Calculated properties

## Zn in place of one Ru atom in the top plane of the Ru(10-11) surface
rev-vdW-DF2 results
vertical offset of Zn above the highest atoms of the clean substrate: 0.22 Å
Δr(Zn) relative to the lattice site: 0.24 Å
shortest Zn–Ru distance: 2.66 Å
Zn Bader charge: 0.20 e
maximum displacement of the host atoms: 0.06 Å

## Zn in place of one Zr atom 4.6 Å below the Si-terminated ZrSi2(021) surface, axes c < a < b, Zn relaxes off the site
rev-vdW-DF2 results
vertical offset of Zn above the highest atoms of the clean substrate: -3.41 Å
Δr(Zn) relative to the lattice site: 1.28 Å
shortest Zn–Si distance: 2.50 Å
shortest Zn–Zr distance: 3.04 Å
Zn Bader charge: 0.13 e
maximum displacement of the host atoms: 0.97 Å